Simulation summary

r²SCAN shifted to the HSE06 gap predicts that Ra2CaPoO6 (space group Fm-3m) has a RI (long-wavelength limit) of 1.98, an ion-clamped dielectric constant of 3.94, a refractive index at a wavelength of 589 nm of 2.04, an Abbe no. of 25, a direct absorption edge (α = 1 μm⁻¹) of 3.58 eV and a calculated energy difference ΔE (absorption onset minus band gap) of 0.46 eV.
r²SCAN shifted to the HSE06 gap gives the bismuth scandium rhodium oxide Bi2ScRhO6 (space group P2_1/c) a RI (long-wavelength limit) of 2.52, an ion-clamped dielectric constant of 6.34, a refractive index at a wavelength of 589 nm of 2.64, a birefringence in the long-wavelength limit of 0.036, a birefringence value (Δn) at λ = 589 nm of 0.049 and an Abbe no. of 16.
r2SCAN gives intermetallic BaZnPb (space group P6_3/mmc) a shortest Zn–Pb distance of 2.77 Å and a shortest Ba–Zn distance of 3.72 Å.
r²SCAN+rVV10 predicts that Gd2Sc2BI5 (space group C2/m) has an electron m* (∥ b) of 0.96 m_0, a me*[001] of 3.1 m_0 and a conduction-band effective mass along the bc-plane normal of 7.0 m_0.